DFT results

| Formula | Theory | Remark | Result |
|---|---|---|---|
| ML PbI2/Pd (110) interface | r2SCAN+rVV10 with HSE06 band edges | the sheet didn't stay whole; this method failed a lab check: a barrier's change between two contacts, against spectra | n-type Schottky barrier 0.538 eV |
| Rh on Cd2SeTe(110) | r2SCAN with HSE06 band edges | this method failed a lab check: a barrier's change between two contacts on one III–V crystal; this method failed a lab check: a barrier's change between two nitrides or other such compounds on Si or Ge | n-type Schottky barrier -0.15 eV; p-type Schottky barrier 1.25 eV |